First-principles data

We ran GGA-PBEsol on Mg$_2$AgPd$_3$Al$_4$ [No. 1] and found that its formation enthalpy is -0.51 eV/atom.
We ran r²SCAN+SOC on V substituting for Nb in Nb2CSi [P63/mmc] (1 in 16) and found that its average DOS within approximately ±0.4 eV of the Fermi level is 0.374 states/eV per atom.
We ran PET-OMat-S (machine-learned potential) on a scandium-for-tantalum substitution (next to 12 Co) in Ta$_3$RhCo$_8$ [No. 10] (sublattice concentration 1/6) and found that its substitution energy is 0.62 eV.
We ran r²SCAN+D3(BJ) on a sulfur-for-fluorine substitution in BaMgBiF [No. 129] (sublattice concentration 1/8) and found that its largest local spin magnetic moment μ$_{spin}$ is 0.104 Bohr magnetons.
We ran r²SCAN on an arsenic-for-silicon substitution in Cu$_5$Si$_2$S$_7$ [No. 1] (sublattice concentration 1/4) and found that its substitution energy is 2.06 eV.
We ran PET-MAD-S 1.6 (machine-learned potential) on the (0 0 1) face of Mo$_5$Al$_3$ [No. 140] (11.1 Å thick film) and found that its specific surface energy is 2.60 J m-2.
When the (11$\bar{2}$0) face of Cs$_2$LiCrBr$_6$ [No. 164] (11.2 Å thick film) is calculated with BLYP, the net magnetization is 0.30 μ_B/atom.
When Pb$_2$SnSTe$_2$ [No. 139] is calculated with HSE06, the atomic volume is 31.5 Å³ per atom.
When a neutral Fe-on-Au antisite in FeRh4AuGa2 [P4/mmm] (32-atom cell) is calculated with GGA-PBEsol, the average outward relaxation of the first-neighbor shell around the defect is -0.050 Å and the maximum host-atom displacement Δr$_{max}$ is 0.082 Å.
When the (1 0 0) face of Sn$_2$HgBi$_2$ [No. 2] (17.6 Å thick film) is calculated with HSE06, the work function φ is 4.10 eV.
When the (0 1 0) face of NbP$_2$ (niobium diphosphide) [No. 12] (6.5 Å thick film) is calculated with GGA-PBEsol (remark: doubtful), the work function φ is 4.60 eV.
When a niobium-for-aluminum substitution in NiAs-type aluminum arsenide [No. 194] (sublattice concentration 1/36) is calculated with r²SCAN, the a-axis lattice constant is 3.758 Å, the unit-cell edge length c is 5.933 Å, the ⟨d⟩ from the doped site to its 6 NNs is 2.649 Å and the relative change in mean atomic volume is 0.351 %.